DFT results

LiMgIr4Sn4 (P21/m), 2 + 2 superlattice
functional: r²SCAN
avg. distance from Mg to its 12 NNs: 2.953 Å
avg. distance from Li to its 12 NNs: 2.914 Å

Mg-Ti-Nb-In compound Mg2TiNb2In (Cm, monoclinic), 2 + 2 superlattice
functional: GGA-PBEsol
avg. distance from Mg to its 12 NNs: 3.031 Å
avg. distance from Nb to its 12 NNs: 2.979 Å